Computed values

corundum V2O3 (R-3c), +1.2% uniaxial strain along [0001] | PBEsol | mean transverse strain -0.458 %
Bi2ScAlO6 (P4/mmm, #123) | revPBE | hole mass (harmonic mean over directions) 1.571 m_e
Pd (palladium) (Fm-3m, #225), P = 6 GPa | revPBE | density of states within about 0.2 eV of the Fermi level 2.115 states/eV per atom | mean Fermi velocity 2.970 10⁵ m/s
La2Au3Sb (Pmm2, #25), +1% biaxial strain parallel to (001), zero out-of-plane strain | PBE | mean distance to the nearest neighbour 2.952 Å | shortest distance from Sb to its first shell of neighbours 2.764 Å | longest distance from Sb to its first shell of neighbours 2.795 Å